Calculated properties

r²SCAN-D4/SMD//B3LYP-D4 gives Ge–Ge oxidation in Ge(GeH3)2(OH)–GeH3 (Ge cluster model) by CH3CO3H(aq) (3 extra explicit waters, c(etchant) = 1 mol/L, oxidation in one step) (remark: this method missed its lab check) a Gibbs free energy of activation from the separated reactants, 2 × Ge–O formed, Ge–Ge and O–O broken, H transferred, T = 25 °C of 79.6 kJ mol⁻¹.
r²SCAN molecular dynamics gives one impact of a neutral 25 eV Ar atom on amorphous SiO2 with 4.1 Si-CH3 per nm² (incident along the normal, on a line that passes 1.54 Å from O 3.2 Å below the top and 1.40 Å from O 5.8 Å below the top, slab at 0 K) (remark: the total energy wasn't well conserved; one trajectory, not a mean; a learned potential made the glass) a max. recoil KE of any O slab atom of 3.75 eV, a max. recoil KE of any Si slab atom of 1.85 eV, a max. recoil KE of any C slab atom of 0.18 eV and a max. recoil KE of any H slab atom of 0.29 eV.
r²SCAN gives a Ga atom (bonded to 4 O; 2.44 Å from the defect) at interstitial H (charge -1; as a hydroxyl; nearest metals Ga at 2.4 Å, Ga at 2.5 Å, Ga at 2.6 Å, Ga at 2.6 Å and In at 2.8 Å) in amorphous In-Ga-O with In:Ga = 1:2 (remark: not checked against measurements; a learned potential made the glass; metals trap two of the electrons, and in HSE06 such forms are almost never as stable as charge +1; includes a lasting rearrangement of the glass; without the cell's charged background, about 0.2 eV higher per unit of positive charge; with the core hole its sign may differ) an initial-state contribution to the Ga 1s binding energy shift from the average over Ga atoms in the defect-free film of -0.61 eV and an initial-state Ga 1s core-level shift (CLS) from the same atom's binding energy in the pristine structure of -0.19 eV.
HISS gives V_O with added S near the a-SiO2/a-InGaZnO4 interface (d_int = 1.3 Å (in a-InGaZnO4, from interface #1)) (remark: one site in one model; the passivant doesn't stay bonded at the defect; includes a wider rearrangement of the stack; an unsure charge correction; its depth differs with its charge; the same calculation in HSE06 missed its lab check) an E_t − E_v (+6/0), a-InGaZnO4 of 2.53 eV.